film of La$_2$Hf$_2$O$_7$ (110) on LaTaO$_4$ (100), coincidence cell 2 by r²SCAN+rVV10 -> work of interfacial separation 1.31 J m-2, smallest cross-interface atomic separation 2.10 Å, interface dipole Δ -0.402 eV
Ag$_2$F (10$\bar{1}$0) contact on HfSiO$_4$ (110), coincidence cell 2 by r²SCAN+rVV10 with HSE06 band edges (remark: this method failed a lab check: a barrier's change between two metals on one substrate) -> Φ$_{Bn}$ 3.96 eV, Φ$_{Bp}$ 3.33 eV